* Mg2TeSe (Cm, no. 8), Se_i, in the growth that favours it most: r2SCAN+rVV10 with HSE06 band edges midgap formation energy 2.19 eV
* NaBS2O8 (P2/c, no. 13), v_B, in the growth that favours it most: r2SCAN with HSE06 band edges (remark: further charges may be stable) midgap formation energy 0.91 eV